At the RPBE//r2SCAN+rVV10 level, the ligand transfer F* + AlH(CH3)2 → H* + AlF(CH3)2, which hands H to a top Al atom (originally bonded to 3 O and 3 F) on (0001) surface of fluorinated α-Al2O3, 15.3 F atoms/nm² (cell area 1.37 nm²) (remark: not checked against measurements) shows an adsorption energy before reaction (negative if bound) of 0.23 eV, a reaction energy (from the separated reactants to the separated products) of -0.09 eV, a reaction energy (from the separated reactants to the adsorbed products, before desorption) of 0.12 eV and a desorption energy of the gaseous product of -0.21 eV.
At the rev-vdW-DF2//r2SCAN+rVV10 level, the reaction AsH3(g) → AsH2* + H* (dissociative adsorption; AsH2 goes to the Ga atom and H to the As atom) at two bonded surface atoms (bare Ga and bare As) on bare GaAs(110) with an in-plane strain of +3.0% (surface supercell of 1.44 nm²) (remark: not checked against measurements) shows an adsorption energy before reaction (negative if bound) of -0.51 eV and a reaction energy (from the separated reactants to the product) of -0.65 eV.
At the HSE06-D3(BJ)//r2SCAN+rVV10 level, the reaction N-H* + As(NMe2)3 → N-As(NMe2)2* + HNMe2 (first ligand exchange) on β-Si3N4(0001) (NH2: 6.0/nm², NH: 6.0/nm²) (simulation cell of area 1.50 nm²) (remark: not checked against measurements) shows an adsorption energy before reaction (negative if bound) of -0.72 eV, a reaction energy (from the separated reactants to the separated products) of -0.63 eV and a reaction energy (from the separated reactants to the adsorbed products, before desorption) of 0.57 eV.
At the HSE06-D3(BJ)//r2SCAN+rVV10 with a ωB97M-V cluster correction level, the reaction O-Cu(hfac)* + N2H4 → O-Cu(NHNH2)* + Hhfac (co-reactant's ligand exchange; following O-H* + Cu(hfac)2 → O-Cu(hfac)* + Hhfac; the grafted Cu is bonded to one O of the surface) on α-cristobalite SiO2(101) with 4.9 single silanols per nm² (1.63 nm² cell) (remark: not checked against measurements) shows an adsorption energy before reaction (negative if bound) of -1.60 eV, a reaction energy (from the separated reactants to the separated products) of 0.49 eV, a reaction energy (from the separated reactants to the adsorbed products, before desorption) of 0.48 eV and a desorption energy of the gaseous product of 0.01 eV.
At the HSE06-D3(BJ)//r2SCAN+rVV10 level, the reaction O-H* + Sn(hmds)2 → O-Sn(hmds)* + SiMe3(NHSiMe3) (first ligand exchange; hmds = bis(trimethylsilyl)amido) on hydroxylated rutile SnO2(110) with 4.7 terminal and 4.7 bridging OH groups per nm² (surface supercell of 1.29 nm²) (remark: not checked against measurements; sensitive to the slab's thickness) shows an adsorption energy before reaction (negative if bound) of -1.34 eV and a reaction energy (from the separated reactants to the separated products, at the best site found) of -1.68 eV.
At the rev-vdW-DF2//r2SCAN+rVV10 level, the reaction PH2C(CH3)3(g) → PHC(CH3)3* + H* (dissociative adsorption; PHC(CH3)3 goes to the In atom and H to the As atom) at two bonded surface atoms (bare In and bare As) on clean InAs (110) (surface supercell of 1.57 nm²) (remark: not checked against measurements) shows an adsorption energy before reaction (negative if bound) of -0.91 eV and a reaction energy (from the separated reactants to the product) of -0.41 eV.
According to ωB97M-V//r2SCAN+rVV10, the ligand transfer F* + BCl3 → Cl* + BFCl2, which hands Cl to a top Sc atom (originally bonded to 5 F; already with 2 Cl in place of as many F) on ScF3(100) at its fivefold site (cell area 1.62 nm²) (remark: not checked against measurements) has an adsorption energy before reaction (negative if bound) of -1.31 eV.
At the RPBE//r2SCAN+rVV10 level, the reaction H2(g) + CH3* → H* + CH4(g) (exchange with a surface group; the molecule's H atom bonds to the surface group's C atom, and the rest of the molecule stays on the surface) at a surface In atom on otherwise clean InSb(110) surface (next to an H-covered Sb atom, in-plane cell area 1.80 nm²) (remark: not checked against measurements) shows an adsorption energy before reaction (negative if bound) of 0.04 eV, a reaction energy (from the separated reactants to the separated products) of -0.31 eV, a reaction energy (from the separated reactants to the adsorbed products, before desorption) of -0.20 eV and a desorption energy of the gaseous product of -0.11 eV.
According to rev-vdW-DF2//r2SCAN+rVV10, the etch step Br2(g) → Br (on a further Ge) + Br (on the site's own Ge), with the surface's Ge-Ge and Ge-Ge (the named bond) parted (the first reaction of Br2 near the Ge-Ge back bond of (*Ge)2GeF2; once the site has reacted with 1 F2) on Ge(111), with one F on each top Ge atom (1.25 nm² cell) (remark: not checked against measurements; an adsorbed atom starts beneath the surface) has an adsorption energy before reaction (negative if bound) of -0.23 eV and a reaction energy (from the separated reactants to the product) of -0.98 eV.
At the r2SCAN+rVV10 level, the etch step (*GeH)(*Si)2Si(OH) + HBr(g) → (*GeH)(*Si)SiBr(OH) + *SiH (HBr breaking the Si-Si back bond) on Si0.5Ge0.5(100) with Si–Ge dimers carrying OH on Si and H on Ge, on alternate sides of the row (initial-state d(Si–O) = 1.66 Å, d(Si–Si) = 2.35, 2.37 Å, d(Si–Ge) = 2.47 Å, 1.22 nm² surface cell) (remark: not checked against measurements; one random arrangement of the alloy) shows an adsorption energy before reaction (negative if bound) of -0.45 eV and a reaction energy (from the separated reactants to the product, at the best site found) of -0.70 eV.
According to ωB97M-V//r2SCAN+rVV10, the etch step *GaF2 + HF(g) → *GaF2-F + H (on 1 P), where F is shared with Ga (HF splitting its H-F bond; once the site has reacted with 2 HF) on clean (110) surface of GaP (cell area 1.25 nm²) (remark: not checked against measurements) has an adsorption energy before reaction (negative if bound) of -0.78 eV and a reaction energy (from the separated reactants to the product) of -1.00 eV.
According to HSE06-D3(BJ)//r2SCAN+rVV10, the reaction SiH2Br2(g) → SiH2Br* + Br* (dissociative adsorption; SiH2Br goes to the Si rest atom and Br to the Si adatom) at an adatom and the nearest rest atom (bare Si and bare Si) on clean Si(111)-(2×2) with adatoms (surface supercell of 1.54 nm²) (remark: not checked against measurements) has an adsorption energy before reaction (negative if bound) of -0.70 eV and a reaction energy (from the separated reactants to the product) of -2.59 eV.
According to RPBE//r2SCAN+rVV10, the etch step (*N)(*O)2Si(OH) + H2O(g) → (*N)(*O)Si(OH)2 + *OH (H2O breaking the Si-O back bond, with a neighbouring group of the surface as the proton's relay) on non-crystalline Si2N2O with functional groups at areal densities of 1.7 nm⁻² (NH2), 3.4 nm⁻² (OH) and 3.4 nm⁻² (NH) (scission of the 1.63 Å bond at the Si with starting bonds Si-O 1.62, 1.63, 1.63 Å and Si-N 1.71 Å, in-plane cell area 1.18 nm²) (remark: not checked against measurements; one patch of a glass that a learned potential made; one site of one small amorphous model; the surface is metastable, as it has a lower form) has an adsorption energy before reaction (negative if bound) of -0.56 eV and a reaction energy (from the separated reactants to the product, at the best site found) of 0.24 eV.
According to RPBE//r2SCAN+rVV10, the ligand transfer F* + SnCl4 → Cl* + SnFCl3, which hands Cl to a top Mg atom (originally bonded to 5 F) on MgF2(110) (1.58 nm² cell) (remark: not checked against measurements) has an adsorption energy before reaction (negative if bound) of 0.29 eV, a reaction energy (from the separated reactants to the adsorbed products, before desorption) of 1.03 eV and a reaction energy (from the separated reactants to the separated products, in the surface's lowest form found) of 1.41 eV.
According to rev-vdW-DF2//r2SCAN+rVV10, the etch step *Zn + *OH + HF(g) → *Zn-F + H2O(g) (HF turning OH into H2O, with its F going to Zn) on a-InGaZnO4 with 6.9 OH/nm² (cell area 1.16 nm²) (remark: not checked against measurements; one patch of a glass that a learned potential made; the surface is metastable, as it has a lower form) has an adsorption energy before reaction (negative if bound) of -0.93 eV, a reaction energy (from the separated reactants to the separated products) of 0.28 eV, a reaction energy (from the separated reactants to the separated products, at the best site found) of -0.28 eV and a reaction energy (from the separated reactants to the adsorbed products, before desorption) of -1.10 eV.
At the RPBE//r2SCAN+rVV10 level, the reaction N-H* + SiH3(NiPr2) → N-SiH3* + HNiPr2 (first ligand exchange) on (NH2 + H)/GaN(10-10) at a coverage of one NH2 on each surface Ga and one H on each surface N (simulation cell of area 0.99 nm²) (remark: not checked against measurements) shows an adsorption energy before reaction (negative if bound) of 0.37 eV, a reaction energy (from the separated reactants to the separated products) of 0.01 eV, a reaction energy (from the separated reactants to the separated products, at the best site found) of -0.15 eV, a reaction energy (from the separated reactants to the adsorbed products, before desorption) of 0.51 eV and a desorption energy of the gaseous product of -0.50 eV.